Calculated properties

| formula | space group | system | theory | result |
|---|---|---|---|---|
| Ti2FeCoSb2(11-20) | R3m | - | r2SCAN meta-GGA | work function φ 4.2 eV |
| LuPtP | Pnma | - | r2SCAN meta-GGA | volume 17 A^3/atom |
| Hg3TeS2 | Cc | - | r2SCAN meta-GGA | formation enthalpy -0.2 eV/atom |
| TmNi3As2 | Pmmn | - | r²SCAN+rVV10 | volume 14 A^3/atom |
| Sc4ZrN5 | I4/m | - | r2SCAN meta-GGA | elastic shear modulus 173 GPa; E-modulus 414 GPa |
| GaGeSe | R-3m | - | HSE06 with spin-orbit coupling where it matters, averaged at 300 K, over all directions | average hole effective mass (HSE06) 0.28 m₀ |
| Nb3Mo(212) | P4/mmm | - | r2SCAN meta-GGA | specific surface energy 2.7 J/m^2 |
| AgCu2SbSe4 | I-42m | - | HSE06 hybrid DFT | formation enthalpy -0.3 eV/atom |
| KAlTe2 | C2/c | - | DD-RSH-CAM with spin-orbit coupling | offset of the lowest direct gap above the band gap calculated with DD-RSH-CAM 0.00 eV |
| Cs4ZrTe4 | C2/c | - | r²SCAN+rVV10 | net magnetization 0.0 Bohr magnetons per atom |
| SrInReO6 | P-31c | - | r2SCAN meta-GGA | theoretical band gap 2.0 eV |
| Nb3B4 | Immm | dilute As dopant | r2SCAN meta-GGA | ΔH_sol(As) 2.74 eV; As solution enthalpy at saturation 3.31 eV; As solute misfit volume ΔV 10.4 Å^3 |